Calculated properties

Within PBEsol against the same mixture, cubic Laves phase YCo2 (Fd-3m) (compare: mixture) is found to have an E(compound) − E(competing-phase mixture) in PBEsol of -18 meV per atom.
TaSCl3 (P-1, no. 2) (compare: mixture) was studied in PBEsol against the same mixture, where its E(compound) − E(competing-phase mixture) in PBEsol equals 31 meV per atom.
Rb2WSe4 (Pnma) (compare: mixture) was studied in PBEsol against the same mixture, where its E(compound) − E(competing-phase mixture) in PBEsol equals -3 meV per atom.
Within PBEsol against the same mixture, Li4Ni3GaGe2 (R3m, no. 160) (compare: mixture) is found to have an E(compound) − E(competing-phase mixture) in PBEsol of 23 meV per atom.
MnPO3F (P63mc, no. 186) (compare: mixture) was studied in PBEsol against the same mixture, where its E(compound) − E(competing-phase mixture) in PBEsol equals 11 meV per atom.
Bi3NF6 (Pbcm) (compare: mixture) was studied in PBEsol against the same mixture, where its E(compound) − E(competing-phase mixture) in PBEsol equals 103 meV per atom.
Within PBEsol against the same mixture, LiMnPO4·6H2O (R3) (compare: mixture) is found to have an E(compound) − E(competing-phase mixture) in PBEsol of 34 meV per atom.
NaCuS (P4/nmm) (compare: mixture) was studied in PBEsol against the same mixture, where its E(compound) − E(competing-phase mixture) in PBEsol equals 38 meV per atom.
Within PBEsol against the same mixture, La2Be2TiO7 (P-421m) (compare: mixture) is found to have an E(compound) − E(competing-phase mixture) in PBEsol of 34 meV per atom.
V4C2N (P4122, no. 91) (compare: mixture) was studied in PBEsol against the same mixture, where its E(compound) − E(competing-phase mixture) in PBEsol equals 37 meV per atom.
Within PBEsol against the same mixture, MnNiSn (F-43m, no. 216) (compare: mixture) is found to have an E(compound) − E(competing-phase mixture) in PBEsol of 95 meV per atom.
Within PBEsol against the same mixture, ScMgIn (P3m1, no. 156) (compare: mixture) is found to have an E(compound) − E(competing-phase mixture) in PBEsol of 38 meV per atom.